{"formula": "monoclinic Ni5B2", "sg": "C2/c", "case": "interstitial P atom (P_{i})", "xc": "DFT (PBEsol)", "ΔM_tot of the cell on adding one P atom [μ_B]": 0.00}